Calculated properties

1. Zr in place of Hf at the 180° domain wall on (010) in polar orthorhombic (Pca21) HfO2, with the tetragonal pattern reversed and the polar layers in register, which is locally Pbca, at -2% biaxial strain across the polar axis, charge 0, defect at (0, 0, 0) of the non-polar parent's cell, one defect per 52 Å² of wall, wall moving with oxygen crossing the cation plane: r2SCAN on r2SCAN+rVV10 geometries (remark: not checked against measurements) barrier for the wall to step through the defect (easier direction) 0.760 eV, barrier for the wall to step through the defect (harder direction) 0.769 eV, highest overall climb for the wall to pass the defect (easier direction) 0.767 eV, highest overall climb for the wall to pass the defect (harder direction) 0.769 eV, barrier for the same area of wall without the defect 0.758 eV